Computed values

formula & space group & system & theory & remark & result \\
\hline
scandium trialuminide (Al3Sc) & Pm-3m, cubic & germanium incorporated on the scandium sublattice (Ge_{Sc}) & RPBE & not checked against measurements & formation energy relative to the most stable Ge site in the extreme Al-rich limit, where a native defect has zero formation energy 0.34 eV; formation energy relative to the most stable Ge site in the extreme Sc-rich limit, where a native defect has zero formation energy 3.31 eV; E_f − E_f,min for Ge sites at mid-range chemical potentials 1.83 eV \\
PtSi & Pnma & Ge on Pt's site & RPBE & not checked against measurements; the crystal distorts easily, so it may depend on the cell & formation energy relative to the most stable Ge site in the extreme Pt-rich limit, where a native defect has zero formation energy 2.29 eV; formation energy relative to the most stable Ge site in the extreme Si-rich limit, where a native defect has zero formation energy 1.14 eV; E_f − E_f,min for Ge sites at mid-range chemical potentials 1.72 eV \\
rhodium silicide (RhSi) & Pnma, orthorhombic & germanium incorporated on the silicon sublattice (Ge_{Si}) & RPBE & not checked against measurements & formation energy relative to the most stable Ge site in the extreme Rh-rich limit, where a native defect has zero formation energy 0.00 eV; formation energy relative to the most stable Ge site in the extreme Si-rich limit, where a native defect has zero formation energy 0.25 eV; E_f − E_f,min for Ge sites at mid-range chemical potentials 0.00 eV \\
CoSi2 & Fm-3m & Ge on Co's site & r2SCAN & not checked against measurements & formation energy relative to the most stable Ge site in the extreme Co-rich limit, where a native defect has zero formation energy 1.19 eV; formation energy relative to the most stable Ge site in the extreme Si-rich limit, where a native defect has zero formation energy 0.00 eV; E_f − E_f,min for Ge sites at mid-range chemical potentials 0.49 eV \\
dinickel silicide (Ni2Si) & Pnma, orthorhombic & germanium incorporated on the nickel sublattice (Ge_{Ni}), the 4c Ni site whose nearest neighbor is Si at 2.29 Å & PBEsol & not checked against measurements & formation energy relative to the most stable Ge site in the extreme Ni-rich limit, where a native defect has zero formation energy 3.50 eV; formation energy relative to the most stable Ge site in the extreme Si-rich limit, where a native defect has zero formation energy 0.24 eV; E_f − E_f,min for Ge sites at mid-range chemical potentials 1.87 eV \\
nickel monoaluminide (NiAl) & Pm-3m, cubic & germanium incorporated on the aluminum sublattice (Ge_{Al}) & RPBE & not checked against measurements & formation energy relative to the most stable Ge site in the extreme Ni-rich limit, where a native defect has zero formation energy 0.00 eV; formation energy relative to the most stable Ge site in the extreme Al-rich limit, where a native defect has zero formation energy 0.00 eV; E_f − E_f,min for Ge sites at mid-range chemical potentials 0.00 eV \\